wurtzite AlN (space group P6_3mc), Sc substitutional on Al paired with a S substitutional on N, charge 0, spin 1/2, about Cs symmetry, nucleus: Al with 4 N at 1.85 to 1.95 Å, 2.81 Å from the atom with the most spin by r2SCAN on HSE06 geometries (remark: rough, as it's sensitive to the k-mesh; the isotropic part lacks core polarization) → isotropic ²⁷Al hyperfine coupling a 5.50 MHz, axial ²⁷Al hyperfine coupling b (A∥ = a + 2b) 0.57 MHz
sapphire (Al2O3), Ta substitutional on Al, charge -1, spin 3/2, about C3 symmetry, nucleus: Al with 6 O at 1.81 to 1.98 Å, 3.55 Å from the atom with the most spin, mean of 3 alike by DD-PBE0 on HSE06 geometries (remark: the isotropic part lacks core polarization) → isotropic ²⁷Al hyperfine coupling a 7.54 MHz, axial ²⁷Al hyperfine coupling b (A∥ = a + 2b) 0.57 MHz